monoclinic Hf₀.₅Zr₀.₅O₂ of space group P21/c doped with La (3.12% of cation sites) and Y (3.12% of cation sites), compensated by vacancies on 1.56% of O sites (0 GPa, Hf₁₅Zr₁₅LaYO₆₃ quasirandom supercell, single configuration) was studied in DFT (r2SCAN) (remark: not checked against measurements), where its orientationally averaged ε∞ equals 4.65.